Calculated properties

ZrNb2N [P4/nmm], (100) face, t_film = 6.6 Å | DFT-LDA | calculated energy gap: 0.00 eV
TbIr2Si2 [P4/nmm] | MVS | calculated energy gap: 0.00 eV
Mg2YCu2Ge2 [R-3m], (11-20) face, t_film = 10.5 Å | DFT (PBEsol) | calculated energy gap: 0.00 eV
Sr2CdSb2 [Cmc21], (100) face, t_film = 4.7 Å | HISS | calculated energy gap: 1.10 eV
V8AlGe2 [C2/m], (110) face, t_film = 7.9 Å | DFT (r2SCAN) | calculated energy gap: 0.00 eV
Co3PdNi3 [I4mm], (100) face, t_film = 6.3 Å | WC | calculated energy gap: 0.00 eV
BaAl2O4 [Ama2] | M05-2X | calculated energy gap: 8.45 eV; vs lab value: BaAl2O4 (P63): band gap = 5.8 eV (approximate)
Lu2CAt2 [P-3m1], sheet, 1 layer | rev-vdW-DF2 (remark: doubtful: the gap is so narrow that the bands may be crossed or inverted) | calculated energy gap: 0.06 eV
CdSeO4 [Pmn21], (100) face, t_film = 13.1 Å | HSE06@PBE | calculated energy gap: 3.98 eV
TiTaB3 [Cmcm] | HSE03 | calculated energy gap: 0.00 eV
ZnAlAsS [R3m], (11-20) face, t_film = 7.8 Å | HISS | calculated energy gap: 3.10 eV
In5Cl3I2 [C2/m], (100) face, t_film = 12.7 Å | DFT (PBEsol) | calculated energy gap: 1.65 eV